Computed values

| Formula | Symmetry | System | Theory | CQ(⁶⁷Zn) [MHz] | Voronoi spin population of the atom [electrons] |
|---|---|---|---|---|---|
| wurtzite ZnO | P63mc | N on O's site next to a vacancy of O, charge +2, spin 1/2, about Cs symmetry, nucleus: Zn with 3 O at 1.95 to 1.97 Å and 1 N at 2.06 Å, 2.06 Å from the atom with the most spin, mean of 2 alike | DD-PBE0 on HSE06 geometries | 17.4 | 0.050 |